DFT results

crystal & system & method & remark & result \\
\hline
HCOOH* + F* → HCOO* + HF* on Ir(111) & - & harmonic transition-state theory on r²SCAN+rVV10//rev-vdW-DF2 & the same calculation in rev-vdW-DF2 missed its lab check on barriers; a lower minimum lies just before the saddle & lg(kf/s⁻¹) at 200 °C, site-normalised, unit coverages 13.0; lg(kf/s⁻¹) at 300 °C, site-normalised, unit coverages 13.1; lg(kf/s⁻¹) at 400 °C, site-normalised, unit coverages 13.1 \\
Mo(NH3)Br2* decomposition to Mo(NH2)Br2* + H* over Mo/N-terminated β-Mo2N(001) & - & harmonic transition-state theory on RPBE//rev-vdW-DF2 & the barrier may be too low, as DFT didn't follow the whole path & log10 of the forward rate coefficient in s⁻¹ at 200 °C 2.2; log10 of the forward rate coefficient in s⁻¹ at 300 °C 4.0; log10 of the forward rate coefficient in s⁻¹ at 400 °C 5.3; common logarithm of the rate constant of the back reaction in s⁻¹ per site, at 300 °C and unit coverages 4.3 \\
the reaction CH3CC* → CH2CC* + H* on Si-terminated tetragonal MoSi2(112) & - & harmonic transition-state theory on r²SCAN+rVV10//rev-vdW-DF2 & the same calculation in rev-vdW-DF2 missed its lab check on barriers; the surface itself rearranges & log10 of the forward rate coefficient in s⁻¹ at 200 °C -5.6; log10 of the forward rate coefficient in s⁻¹ at 300 °C -2.3; log10 of the forward rate coefficient in s⁻¹ at 400 °C 0.0; common logarithm of the rate constant of the back reaction in s⁻¹ per site, at 300 °C and unit coverages 0.3 \\
conversion of surface-bound cyclo[C(CHCH3)CHCHCHCHCH] to cyclo[C(CHCH2)CHCHCHCHCH] by O adatoms, with OH* as co-product, on Mo(321) & - & harmonic transition-state theory on r²SCAN+rVV10//rev-vdW-DF2 & the same calculation in rev-vdW-DF2 missed its lab check on barriers & lg(kf/s⁻¹) at 200 °C, site-normalised, unit coverages -0.5; lg(kf/s⁻¹) at 300 °C, site-normalised, unit coverages 1.7; lg(kf/s⁻¹) at 400 °C, site-normalised, unit coverages 3.3; common logarithm of the rate constant of the back reaction in s⁻¹ per site, at 300 °C and unit coverages 4.0 \\
Rh(CO)4* fragmentation step giving Rh(CO)3* + CO* on an Rh(111) slab & - & harmonic transition-state theory on r²SCAN+rVV10//rev-vdW-DF2 & the same calculation in rev-vdW-DF2 missed its lab check on barriers; a ligand is bound by another atom than usual; no saddle, as the path falls straight to the products; the slab's lower magnetic state isn't used & log10 of the forward rate coefficient in s⁻¹ at 200 °C 12.3; log10 of the forward rate coefficient in s⁻¹ at 300 °C 12.3; log10 of the forward rate coefficient in s⁻¹ at 400 °C 12.4 \\
Br loss from SiBr3Cl* to give SiBr2Cl* and Br* on Si-terminated C49-TiSi2(021) (a axis shortest, b axis longest) & - & harmonic transition-state theory on RPBE//rev-vdW-DF2 & DFT didn't follow the whole path; the reactant is unbound in this method, so this means little & log10 of the forward rate coefficient in s⁻¹ at 200 °C 3.3; log10 of the forward rate coefficient in s⁻¹ at 300 °C 4.9; log10 of the forward rate coefficient in s⁻¹ at 400 °C 6.1 \\
surface decomposition of SiF2N(CH3)2* to SiFN(CH3)2* + F* on the Si termination of tetragonal-phase WSi2(112) & - & harmonic transition-state theory on r²SCAN+rVV10//rev-vdW-DF2 & the same calculation in rev-vdW-DF2 missed its lab check on barriers & log10 of the forward rate coefficient in s⁻¹ at 200 °C 4.8; log10 of the forward rate coefficient in s⁻¹ at 300 °C 6.2; log10 of the forward rate coefficient in s⁻¹ at 400 °C 7.2 \\
the reaction AlBr2* → AlBr* + Br* on Al/Sc-terminated Al3Sc(111) & - & harmonic transition-state theory on optB88-vdW//rev-vdW-DF2 & the same calculation in rev-vdW-DF2 missed its lab check on barriers & log10 of the forward rate coefficient in s⁻¹ at 200 °C 11.3; log10 of the forward rate coefficient in s⁻¹ at 300 °C 11.5; log10 of the forward rate coefficient in s⁻¹ at 400 °C 11.7; common logarithm of the rate constant of the back reaction in s⁻¹ per site, at 300 °C and unit coverages 10.4 \\
reaction Ni(CH2CHCH2)(Cp)* → Ni(CH2CHCH2)* + (Cp)* on Ni/Si-terminated NiSi(010) (axes b < a < c) & - & harmonic transition-state theory on RPBE//rev-vdW-DF2 & the path may rise further; only an estimate, as no saddle converged & log10 of the forward rate coefficient in s⁻¹ at 200 °C 10.9; log10 of the forward rate coefficient in s⁻¹ at 300 °C 11.2; log10 of the forward rate coefficient in s⁻¹ at 400 °C 11.4; common logarithm of the rate constant of the back reaction in s⁻¹ per site, at 300 °C and unit coverages -4.2; log10 of the reaction probability per incident gas molecule at 300 °C -1.8 \\
the reaction Al(CH3CH(CH2)CH3)2F* → Al(CH3CH(CH2)CH3)2* + F* on Al/Co-terminated CoAl(110) & - & harmonic transition-state theory on optB88-vdW//rev-vdW-DF2 & the same calculation in rev-vdW-DF2 missed its lab check on barriers; only an estimate, as no saddle converged & log10 of the forward rate coefficient in s⁻¹ at 200 °C 4.8; log10 of the forward rate coefficient in s⁻¹ at 300 °C 6.3; log10 of the forward rate coefficient in s⁻¹ at 400 °C 7.3; common logarithm of the rate constant of the back reaction in s⁻¹ per site, at 300 °C and unit coverages 10.0; log10 of the reaction probability per incident gas molecule at 300 °C 0.0 \\
reaction Ti(N(CH3)2)2NCl* → Ti(N(CH3)2)2N* + Cl* on N/Ti-terminated TiN(100) & - & harmonic transition-state theory on r²SCAN+rVV10//rev-vdW-DF2 & the same calculation in rev-vdW-DF2 missed its lab check on barriers & log10 of the forward rate coefficient in s⁻¹ at 200 °C 3.1; log10 of the forward rate coefficient in s⁻¹ at 300 °C 4.9; log10 of the forward rate coefficient in s⁻¹ at 400 °C 6.2; common logarithm of the rate constant of the back reaction in s⁻¹ per site, at 300 °C and unit coverages 9.1 \\
decomposition of adsorbed SiH3SiH2 to adsorbed SiH3 and adsorbed SiH2 on Co/Si-terminated CoSi(100) & - & harmonic transition-state theory on RPBE//rev-vdW-DF2 & the saddle has no imaginary mode on a rigid slab & log10 of the forward rate coefficient in s⁻¹ at 200 °C 8.6; log10 of the forward rate coefficient in s⁻¹ at 300 °C 9.3; log10 of the forward rate coefficient in s⁻¹ at 400 °C 9.8; common logarithm of the rate constant of the back reaction in s⁻¹ per site, at 300 °C and unit coverages 12.5 \\
HCl_ads + O_ads -> OH_ads + Cl_ads on CoSi2(110) (mixed Co/Si-terminated) & - & harmonic transition-state theory on rev-vdW-DF2 & this method missed its lab check on barriers; a lower minimum lies just before the saddle & lg(kf/s⁻¹) at 200 °C, site-normalised, unit coverages 13.0; lg(kf/s⁻¹) at 300 °C, site-normalised, unit coverages 13.1; lg(kf/s⁻¹) at 400 °C, site-normalised, unit coverages 13.1 \\
surface step [RuO(Me-amd)]_ads → [RuO]_ads + [Me-amd]_ads on the Ru(0001) facet & Me-amd: N,N'-dimethylacetamidinate & harmonic transition-state theory on rev-vdW-DF2 & this method missed its lab check on barriers & log10 of the forward rate coefficient in s⁻¹ at 200 °C 8.4; log10 of the forward rate coefficient in s⁻¹ at 300 °C 9.4; log10 of the forward rate coefficient in s⁻¹ at 400 °C 10.1; common logarithm of the rate constant of the back reaction in s⁻¹ per site, at 300 °C and unit coverages 8.6 \\
SiCl2CH3* → CH3* + SiCl2* on Si-terminated Mo3Si(110) & - & harmonic transition-state theory on r²SCAN+rVV10//rev-vdW-DF2 & the same calculation in rev-vdW-DF2 missed its lab check on barriers & log10 of the forward rate coefficient in s⁻¹ at 200 °C 1.1; log10 of the forward rate coefficient in s⁻¹ at 300 °C 3.1; log10 of the forward rate coefficient in s⁻¹ at 400 °C 4.5; common logarithm of the rate constant of the back reaction in s⁻¹ per site, at 300 °C and unit coverages 4.6 \\
elementary step CCCC(CF2)O* + * → CCCC(CF)O* + F* on θ-CuAl2(001) with Al termination & - & harmonic transition-state theory on optB88-vdW//rev-vdW-DF2 & the same calculation in rev-vdW-DF2 missed its lab check on barriers & log10 of the forward rate coefficient in s⁻¹ at 200 °C 9.3; log10 of the forward rate coefficient in s⁻¹ at 300 °C 9.9; log10 of the forward rate coefficient in s⁻¹ at 400 °C 10.4 \\
cleavage of hydrogen from surface-bound SiH3Cl, with SiH2Cl and H both staying adsorbed, on NiSi2(111) terminated by silicon & - & harmonic transition-state theory on r²SCAN+rVV10//rev-vdW-DF2 & the same calculation in rev-vdW-DF2 missed its lab check on barriers & log10 of the forward rate coefficient in s⁻¹ at 200 °C 6.4; log10 of the forward rate coefficient in s⁻¹ at 300 °C 7.3; log10 of the forward rate coefficient in s⁻¹ at 400 °C 7.9; common logarithm of the rate constant of the back reaction in s⁻¹ per site, at 300 °C and unit coverages -0.3; log10 of the reaction probability per incident gas molecule at 300 °C -5.4 \\
elementary step cyclo[C(CHCH3)CHCHCHCH]* → cyclo[C(CHCH2)CHCHCHCH]* + H* on the Ni(111) surface & - & harmonic transition-state theory on RPBE//rev-vdW-DF2 & - & log10 of the forward rate coefficient in s⁻¹ at 200 °C 6.2; log10 of the forward rate coefficient in s⁻¹ at 300 °C 7.4; log10 of the forward rate coefficient in s⁻¹ at 400 °C 8.2; common logarithm of the rate constant of the back reaction in s⁻¹ per site, at 300 °C and unit coverages 7.5; log10 of the reaction probability per incident gas molecule at 300 °C -3.9 \\
Al(C2H5)2Cl(ads) → Al(C2H5)Cl(ads) + C2H5(ads) on γ-TiAl(110) with Al termination & - & harmonic transition-state theory on r²SCAN+rVV10//rev-vdW-DF2 & the same calculation in rev-vdW-DF2 missed its lab check on barriers; the slab's lower magnetic state isn't used & log10 of the forward rate coefficient in s⁻¹ at 200 °C 11.6; log10 of the forward rate coefficient in s⁻¹ at 300 °C 11.8; log10 of the forward rate coefficient in s⁻¹ at 400 °C 11.9; common logarithm of the rate constant of the back reaction in s⁻¹ per site, at 300 °C and unit coverages 11.3; log10 of the reaction probability per incident gas molecule at 300 °C 0.0 \\
decomposition of adsorbed Rh(C2H4)(CO)2 to adsorbed Rh(CO)2 and adsorbed C2H4 on Al/Rh-terminated RhAl(110) & - & harmonic transition-state theory on rev-vdW-DF2 & this method missed its lab check on barriers & log10 of the forward rate coefficient in s⁻¹ at 200 °C 7.5; log10 of the forward rate coefficient in s⁻¹ at 300 °C 8.7; log10 of the forward rate coefficient in s⁻¹ at 400 °C 9.5; common logarithm of the rate constant of the back reaction in s⁻¹ per site, at 300 °C and unit coverages 6.8 \\
cleavage of chlorine from surface-bound SiHCl2, with SiHCl and Cl both staying adsorbed, on TaSi2(10-12) terminated by silicon & - & harmonic transition-state theory on RPBE//rev-vdW-DF2 & - & log10 of the forward rate coefficient in s⁻¹ at 200 °C 9.4; log10 of the forward rate coefficient in s⁻¹ at 300 °C 10.0; log10 of the forward rate coefficient in s⁻¹ at 400 °C 10.3; common logarithm of the rate constant of the back reaction in s⁻¹ per site, at 300 °C and unit coverages 6.4 \\
the reaction Al(acac)I2* → AlI2* + acac* on Al/Ni-terminated NiAl(110) & acac: acetylacetonate & harmonic transition-state theory on rev-vdW-DF2 & this method missed its lab check on barriers; the path may rise further; only an estimate, as no saddle converged; further bonds break past the saddle & log10 of the forward rate coefficient in s⁻¹ at 200 °C 6.9; log10 of the forward rate coefficient in s⁻¹ at 300 °C 8.0; log10 of the forward rate coefficient in s⁻¹ at 400 °C 8.8; common logarithm of the rate constant of the back reaction in s⁻¹ per site, at 300 °C and unit coverages 7.0; log10 of the reaction probability per incident gas molecule at 300 °C -3.3 \\
the reaction Al(N(CH3)2)2* + TaF5* → Al(N(CH3)2)2F* + TaF4* on Al-terminated Al3Ta(110) & - & harmonic transition-state theory on RPBE//rev-vdW-DF2 & - & lg(kf/s⁻¹) at 200 °C, site-normalised, unit coverages 10.2; lg(kf/s⁻¹) at 300 °C, site-normalised, unit coverages 10.6; lg(kf/s⁻¹) at 400 °C, site-normalised, unit coverages 10.9; common logarithm of the rate constant of the back reaction in s⁻¹ per site, at 300 °C and unit coverages 2.8 \\
CH3CHCH(ads) → CH2CHCH(ads) + H(ads) on HfN(100) with mixed Hf/N termination & - & harmonic transition-state theory on optB88-vdW//rev-vdW-DF2 & the same calculation in rev-vdW-DF2 missed its lab check on barriers; the program warned about an electronic state & log10 of the forward rate coefficient in s⁻¹ at 200 °C 0.7; log10 of the forward rate coefficient in s⁻¹ at 300 °C 2.6; log10 of the forward rate coefficient in s⁻¹ at 400 °C 4.0; common logarithm of the rate constant of the back reaction in s⁻¹ per site, at 300 °C and unit coverages -0.1 \\
reaction between surface-bound NH3 and one bromine adatom to give NH2 and HBr, both adsorbed, on the N-terminated (10-11) face of epsilon-phase TaN & - & harmonic transition-state theory on RPBE//rev-vdW-DF2 & probably too high; only an estimate, as no saddle converged & lg(kf/s⁻¹) at 200 °C, site-normalised, unit coverages -5.5; lg(kf/s⁻¹) at 300 °C, site-normalised, unit coverages -2.0; lg(kf/s⁻¹) at 400 °C, site-normalised, unit coverages 0.4; common logarithm of the rate constant of the back reaction in s⁻¹ per site, at 300 °C and unit coverages 11.3 \\
dissociation of adsorbed CH3CCHC into adsorbed CH2CCHC and H on Co(0001) & - & harmonic transition-state theory on optB88-vdW//rev-vdW-DF2 & the same calculation in rev-vdW-DF2 missed its lab check on barriers & log10 of the forward rate coefficient in s⁻¹ at 200 °C 8.3; log10 of the forward rate coefficient in s⁻¹ at 300 °C 9.1; log10 of the forward rate coefficient in s⁻¹ at 400 °C 9.6; common logarithm of the rate constant of the back reaction in s⁻¹ per site, at 300 °C and unit coverages 8.7 \\
CHC* dissociation into CH* and C* on the Ru/Si-terminated (110) surface of CsCl-type RuSi & - & harmonic transition-state theory on optB88-vdW//rev-vdW-DF2 & the same calculation in rev-vdW-DF2 missed its lab check on barriers; a much lower path may exist & log10 of the forward rate coefficient in s⁻¹ at 200 °C -3.1; log10 of the forward rate coefficient in s⁻¹ at 300 °C -0.4; log10 of the forward rate coefficient in s⁻¹ at 400 °C 1.5; common logarithm of the rate constant of the back reaction in s⁻¹ per site, at 300 °C and unit coverages 3.8 \\
dissociation of adsorbed BH3 into adsorbed BH2 and H on Cu(111) & - & harmonic transition-state theory on optB88-vdW//rev-vdW-DF2 & the same calculation in rev-vdW-DF2 missed its lab check on barriers & log10 of the forward rate coefficient in s⁻¹ at 200 °C 6.9; log10 of the forward rate coefficient in s⁻¹ at 300 °C 8.0; log10 of the forward rate coefficient in s⁻¹ at 400 °C 8.8; common logarithm of the rate constant of the back reaction in s⁻¹ per site, at 300 °C and unit coverages 11.4; log10 of the reaction probability per incident gas molecule at 300 °C 0.0 \\